MoSSe, sheet by r2SCAN meta-GGA (remark: doubtful) -> ionization potential 5.65 eV
ordered CsAuBr₂.₅I₀.₅ (No. 42) by DFT (PBE) -> electron effective mass m* 0.21 m0
Pb₂TiSnO₆ (No. 123) by PW91 (remark: doubtful) -> electron effective mass m* 0.71 m0
lead tetraiodide (PbI₄) (No. 215) by r2SCAN+D3(BJ) -> average volume per atom 44.9 Å³/atom
beta-Si3N4 (P63/m), -3% uniaxial strain along [1-100], other dimensions held by DFT (PBE) -> harmonic mean of the directional hole effective masses 1.001 m0, energy relative to the unstrained structure 12.11 meV atom⁻¹, axial stress under uniaxial loading (tensile positive) -12.20 GPa
Ga4PAs2Sb (P1), P1 order with 60% unlike pairs by GFN1-xTB (tight binding) -> average volume per atom 24.7 Å³/atom
RuNiSi4 (R-3m) by PET-OMat-S (machine-learned potential) (remark: without LO-TO splitting) -> maximum zone-center phonon frequency (no LO-TO splitting) 344 cm^-1
PrAlO₂S (No. 123) by DFT (PBE) -> calculated E_gap 0.00 eV